r²SCAN gives Hf3TaBi2As2 in P3m1, #156 (cell parameters taken from Hf3ZrBi2As2) a mean distance to the nearest neighbour of 2.735 Å and a mean distance from the Ta site to its 3 nearest neighbours of 2.589 Å.

GGA-PBEsol gives Ru2CoPt4Cu in P4/mmm, #123 (-1.5% (001) biaxial strain, out-of-plane dimension fixed) a mean distance to the nearest neighbour of 2.639 Å, a shortest distance from Co to its first shell of neighbours of 2.639 Å and a longest distance from Co to its first shell of neighbours of 2.655 Å.

r²SCAN predicts that ZrTi2VC4 in C2/m (-3.6% biaxial strain in the (001) plane, other dimensions held) has a mean distance to the nearest neighbour of 2.097 Å, a shortest distance from C to its first shell of neighbours of 2.081 Å and a longest distance from C to its first shell of neighbours of 2.262 Å.

r²SCAN predicts that Ir6GaAl5 in Cmmm (on the lattice of Co6GaAl5) has a mean distance to the nearest neighbour of 2.442 Å and a mean distance from the Ir site to its 8 nearest neighbours of 2.448 Å.

r²SCAN gives Hf5Ru in P4/mmm, #123 (cell parameters taken from Nb5Ru) a mean distance to the nearest neighbour of 2.782 Å and a mean distance from the Hf site to its first shell of neighbours of 2.926 Å.

HSE06 predicts that aluminum(III) oxide in Pnma, #62 has a mean distance to the nearest neighbour of 1.781 Å, a lattice constant a of 5.360 Å, a lattice constant b of 2.797 Å and a mean distance from the Al site to its first shell of neighbours of 2.230 Å.

r²SCAN predicts that SrIr2B2 in Fddd, #70 (+4.5% (001) biaxial strain, out-of-plane dimension fixed) has a mean distance to the nearest neighbour of 2.376 Å, a shortest distance from B to its first shell of neighbours of 2.172 Å and a longest distance from B to its first shell of neighbours of 2.205 Å.

r²SCAN predicts that ZrV2S in Cmcm, #63 (cell parameters taken from ZrTi2S) has a mean distance to the nearest neighbour of 2.522 Å and a mean distance from the V site to its 3 nearest neighbours of 2.474 Å.

GGA-PBEsol gives NbCu7 in Fm-3m (-1.6% biaxial strain in the (001) plane) a mean distance to the nearest neighbour of 2.558 Å, a shortest distance from Cu to its first shell of neighbours of 2.558 Å and a longest distance from Cu to its first shell of neighbours of 2.609 Å.

HSE06 predicts that Ruddlesden-Popper Ba2ZrO4 in I4/mmm, #139 (strained +3% in shear between [001] and [100]) has a mean distance to the nearest neighbour of 2.249 Å and a longest distance from Ba to its first shell of neighbours of 2.989 Å.

r²SCAN gives Nb5Cr4 in I4/mmm, #139 (cell parameters taken from V5Cr4) a mean distance to the nearest neighbour of 2.464 Å and a mean distance from the Nb site to its 14 nearest neighbours of 2.697 Å.

HSE06 predicts that wolframite indium orthoniobate (+2% (001) biaxial strain, out-of-plane dimension fixed) has a mean distance to the nearest neighbour of 1.960 Å, a shortest distance from O to its first shell of neighbours of 1.886 Å and a longest distance from O to its first shell of neighbours of 2.173 Å.

GGA-PBEsol predicts that Ba2PtNiO6 in R-3m (on the lattice of Sr2PtNiO6) has a mean distance to the nearest neighbour of 2.074 Å and a mean distance from the Ba site to its 9 nearest neighbours of 2.724 Å.

HSE06 predicts that CuAlTe2 in I-42d (+3% biaxial strain in the (001) plane, other dimensions held) has a mean distance to the nearest neighbour of 2.672 Å, a shortest distance from Al to its first shell of neighbours of 2.673 Å and a longest distance from Al to its first shell of neighbours of 2.673 Å.

rev-vdW-DF2 gives stannous sulfide in Imm2, #44 (+2% [001] uniaxial strain) (remark: doubtful: the cell may not be fully relaxed) a mean distance to the nearest neighbour of 2.891 Å, a shortest distance from Sn to its first shell of neighbours of 2.891 Å and a longest distance from Sn to its first shell of neighbours of 2.955 Å.

HSE06 gives Tl6WO12 in R-3, #148 (cell parameters taken from La6WO12) a mean distance to the nearest neighbour of 2.041 Å and a mean distance from the Tl site to its 7 nearest neighbours of 2.495 Å.

GGA-PBEsol predicts that NdCuPb in P6_3/mmc, #194 (remark: not the ground state) has a mean distance to the nearest neighbour of 2.867 Å, a lattice constant a of 4.601 Å and a mean distance from the Nd site to its 12 nearest neighbours of 3.290 Å.

r²SCAN gives ZrPo in P6_3/mmc, #194 (uniaxially strained by +1.5% along [1-100], zero transverse strain) a mean distance to the nearest neighbour of 3.030 Å, a shortest distance from Zr to its first shell of neighbours of 3.030 Å and a longest distance from Zr to its first shell of neighbours of 3.035 Å.

r²SCAN gives W3Mo3Ni2 in P4mm (+1.5% shear strain between [001] and [110]) a mean distance to the nearest neighbour of 2.705 Å, a shortest distance from Ni to its first shell of neighbours of 2.701 Å and a longest distance from Ni to its first shell of neighbours of 2.761 Å.

GGA-PBEsol predicts that Ca2SrAl2As4 in C2/m (+4.5% shear strain between [001] and [010]) has a mean distance to the nearest neighbour of 2.642 Å, a shortest distance from As to its first shell of neighbours of 2.438 Å and a longest distance from As to its first shell of neighbours of 2.576 Å.

r²SCAN gives Pt3GeS4 in Pmm2, #25 (cell parameters taken from Ni3GeS4) a mean distance to the nearest neighbour of 2.197 Å and a mean distance from the Pt site to its 4 nearest neighbours of 2.279 Å.

r²SCAN predicts that Rh5Pt4 in I4/mmm (+1.5% uniaxial strain along [110], other dimensions held) has a mean distance to the nearest neighbour of 2.714 Å, a shortest distance from Rh to its first shell of neighbours of 2.682 Å and a longest distance from Rh to its first shell of neighbours of 2.794 Å.

r²SCAN predicts that Ca2Pd6Ga in C2/m, #12 (uniaxially strained by +2% along [100], zero transverse strain) has a mean distance to the nearest neighbour of 2.597 Å, a shortest distance from Pd to its first shell of neighbours of 2.474 Å and a longest distance from Pd to its first shell of neighbours of 3.249 Å.

r²SCAN predicts that Sc3Pd2Cu in P-3m1, #164 (cell parameters taken from Sc3Au2Cu) has a mean distance to the nearest neighbour of 2.888 Å and a mean distance from the Pd site to its first shell of neighbours of 3.019 Å.